| Formula | Symmetry | System | Functional | Remark | Result | experiment |
|---|---|---|---|---|---|---|
| tetragonal BaSrTa2O6 | P4/mmm, No. 123 | - | GGA-PBEsol | - | E_f -2.99 eV per atom | - |
| Au | - | - | r²SCAN | - | electronic DOS in a window of about ±0.2 eV centered on the Fermi energy 0.271 states/eV per atom; mean Fermi speed 14.19 10⁵ m/s; VRH shear modulus G 18.56 GPa; modulus of elasticity (Hill average) 53.54 GPa; stiffness matrix element C11 169.8 GPa; stiffness matrix element C12 147.8 GPa | shear modulus 27 GPa (fcc), Young's modulus 79 GPa (fcc, 293 K, annealed), C11 192.5 GPa (single crystal), C12 163 GPa (fcc, 298 K) |
| cubic ordered Mg0.75Cd0.25O | Pm-3m, No. 221 | in the unit cell of Mg3NiO4 | r²SCAN | - | effective mass of electrons 0.33 m0 | - |
| NbWO4 | Cmmm | +2.4% biaxial strain in the (001) plane | GGA-PBE | - | atomic volume 12.0 A^3/atom | - |
| orthorhombic GeSiCSn | Pmm2, No. 25 | - | optB86b-vdW | doubtful: it includes the strain energy of another functional's geometry | E_f 0.41 eV per atom | - |
| orthorhombic RuV3O8 | Cmmm, No. 65 | - | CHGNet 0.3.0 (machine-learned potential) | doubtful: it relaxed to a cell whose proportions differ from the given one's by over 8%; without LO-TO splitting | maximum zone-center phonon frequency (no LO-TO splitting) 647 cm-1 | - |
| rhombohedral TaNbCN | R3m, No. 160 | +2% biaxial strain in (10-10), no Poisson relaxation | GGA-PBEsol | - | electronic DOS in a window of about ±0.2 eV centered on the Fermi energy 0.297 states/eV per atom; mean Fermi speed 7.649 10⁵ m/s; strain-induced change in total energy 19.05 meV atom⁻¹; average in-plane normal stress (+ tensile, − compressive) 13.59 GPa | - |
| hexagonal ordered AlSe0.5S0.5 | P-6m2, No. 187 | - | PBE+D4 | - | effective mass of electrons 0.50 m0 | - |